Calculated properties

Task: estimate the TM result for the (10-10) surface of Mg3Ir2CuIn3 (P-62m) (19.8 Å film) (remark: doubtful).
Answer: density of states within about 0.2 eV of the Fermi level 0.415 states/eV per atom

Q: What does r2SCAN give for a neutral Si vacancy (site 5 of 6) in GeSi6C6Sn (Cm) (28-atom cell)?
A: The density of states within about 0.4 eV of the Fermi level is 0.031 states/eV per atom.

Task: estimate the HSE06 result for the (10-10) facet of hexagonal Ti3Hf3Ge2Si (P-62m) (12.1 Å thick layer).
Answer: work function 3.70 eV

Q: What does PBEsol give for monoclinic Zr15C10N2O3 (Cm) (closely spaced impurity pair)?
A: The density of states within about 0.4 eV of the Fermi level is 0.294 states/eV per atom.